## monoclinic RbKAuSb [P2_1/m], on the lattice of RbKAuAs
DFT (r2SCAN) results
lowest zone-center optical phonon frequency (negative if imaginary): 41.03 1/cm

## La2TeS [P63/mmc]
BEEF-vdW results
lowest zone-center optical phonon frequency (negative if imaginary): 32.52 1/cm

## trigonal Ru3AgNi2 [P3m1]
DFT (PBEsol) results
lowest zone-center optical phonon frequency (negative if imaginary): 56.62 1/cm

## GaB2As3 [P3m1]
DFT (PBEsol) results
lowest zone-center optical phonon frequency (negative if imaginary): 71.62 1/cm
orientation-averaged phonon thermal conductivity at 300 K: 55.84 W/m·K
lattice thermal conductivity κ_⊥ (normal to c) at 300 K: 68.03 W/m·K
lattice thermal conductivity (κ_xx + κ_yy + κ_zz)/3 at 300 K with one isotope per element: 57.26 W/m·K